Computed values

## aluminum nitride, C–Y complex (C(N)–Y(Al)), charge 0, spin 1/2, about C3v symmetry, nucleus: Al with 4 N at 1.89 to 1.95 Å, 7.15 Å from the atom with the most spin
r2SCAN on HSE06 geometries results
²⁷Al nuclear quadrupole coupling constant (NQCC): 3.69 MHz
local spin population from Voronoi analysis: 0.001 electrons

## single adatom of Sn at a step of type A (square microfacet) on Pd(111)
transition-state theory on PBEsol results
remark: the same calculation in r2SCAN+rVV10 missed its lab check on barriers
k_terrace per path for hopping (T = 25 °C): 1.6e+10 s⁻¹
k_terrace per path for hopping (T = 100 °C): 4.2e+10 s⁻¹

## rhenium [P6₃/mmc], freestanding 0.56-nm-diameter nanowire oriented along the [101̄0] direction, temperature 300 K, axial current flow, 8 atoms in the 1D unit cell
RPBE on rescaled r2SCAN geometries results
remark: not checked against measurements
G_ball (ΔEF = -0.2 eV): 3.36 G₀
G_ball (ΔEF = -0.1 eV): 2.80 G₀
G_ball (ΔEF = +0.1 eV): 5.17 G₀
G_ball (ΔEF = +0.2 eV): 3.17 G₀

## step CH₂CCHNCH* → CH₂CCHN* + CH* on the θ phase of CuAl₂, (101) facet, Al/Cu-terminated
rev-vdW-DF2 results
remark: this method missed its lab check; the surface itself rearranges
barrier height from the adsorbed reactant to the transition state: 1.23 eV

## gallium nitride, Li–F complex (Li(Ga)–Fᵢ), net spin moment: 1 μB for charge 0, 0 μB for charge -1
HISS results
remark: the same atoms are lower as another defect; such values missed their lab check
photon energy of vertical emission on electron capture at charge 0, if radiative: 1.68 eV
E_abs for electron photoemission to the conduction band from q = -1 (vertical): 3.45 eV
Eem^vert (h⁺ capture, initial q = -1): 0.61 eV
vertical optical ionization energy, hole to the valence band, initial charge state 0: 2.38 eV

## bare Al(111), ordered monolayer of the alkyne C20H38 (R-C≡CH → RCC* + ½ H2, R = octadecyl), 4.84 molecules per nm², 1 per cell
r2SCAN+rVV10 on rev-vdW-DF2 geometries results
remark: not checked against measurements
work function Φ of the uncoated substrate: 4.21 eV

## reaction Rh(acac)(cod)* → Rh(cod)* + acac* on Rh(211) precovered with 7.9 O per nm², 1.78 nm² cell, acac: acetylacetonate, cod: 1,5-cyclooctadiene
RPBE//rev-vdW-DF2 results
remark: the surface itself rearranges; only an estimate, as no saddle converged; the reactant is unbound in this method, so this means little
barrier height from the adsorbed reactant to the transition state: 0.78 eV

## indium phosphide, In-site Re (Re(In)), net spin moment: 2 μB for charge +2, 1 μB for charge +1
HSE06 results
configuration-coordinate difference ΔQ between the q = +2 and q = +1 equilibrium geometries: 1.48 amu^½ Å
maximum atomic displacement between charge states +2 and +1: 0.04 Å

## monoclinic hafnia [P2₁/c], Sr–vacancy complex (Sr(Hf)–V(O)), O site with Hf coordination number 3 and average bond distance 2.08 Å, supercell moment 1 μB for charge +1, 0 μB for charge 0
HSE06 results
remark: one charge is never the lowest (negative U); from an extrapolated curve; such barriers missed their lab check, and real ones can be far lower
classical barrier to electron trapping by the defect in charge state +1, from configuration-coordinate curves: 2.08 eV

## In in place of one Ti atom 3.1 Å below the Si/Ti-terminated TiSi(210) surface, axes b < c < a
BEEF-vdW on rescaled rev-vdW-DF2 geometries results
remark: the same calculation in rev-vdW-DF2 missed its lab check on pure metals
substitutional impurity formation energy (μ_In set by gaseous InH₃ minus 3/2 H₂, μ_Ti by bulk solid Ti): 1.69 eV
E_seg (vs. equivalent site 5.1 Å deep, negative when this site is preferred): -0.45 eV

## solid Fe(C15H23Si2)2 (C15H23Si2 has SMILES C[Si](C)(C)c1cc([Si](C)(C)C)[c-]2ccccc12), molecular solid, space group: P21/c, formula units per primitive cell: 4
rev-vdW-DF2 results
average iron–carbon bond length: 2.079 Å
min. intermol. C-H dist.: 2.74 Å
shortest intermolecular H···H distance: 2.21 Å
min. intermol. Si-H dist.: 3.33 Å

## the gas-phase dissociative electron attachment e⁻ + IrCp(vtms)(CO) → IrCp(CO)⁻ + SiMe3(vinyl), vtms: vinyltrimethylsilane
ωB97M-V//ωB97X-D3(BJ) results
remark: not checked against measurements
thermodynamic threshold energy at 0 K: 1.17 eV